spinel Si<sub>3</sub>N<sub>4</sub> / PBE0 / calculated E<sub>g</sub> (direct) 5.530 eV [experiment: band gap = 4.8 eV (c (cubic))]
vacancy-ordered double perovskite Cs<sub>2</sub>PbCl<sub>6</sub> / HSE06@PBE / calculated E<sub>g</sub> (direct) 2.553 eV
rock-salt CsCl / PBE0@PBE / calculated E<sub>g</sub> (direct) 7.109 eV [experiment: CsCl (Pm-3m): band gap = 8.3 eV]
wurtzite LiCl, +3% shear strain between [0001] and [11-20] / GW (G0W0 from PBE) / calculated E<sub>g</sub> (direct) 8.891 eV [experiment: unstrained LiCl (NaCl structure, Fm-3m): band gap = 9.4 eV]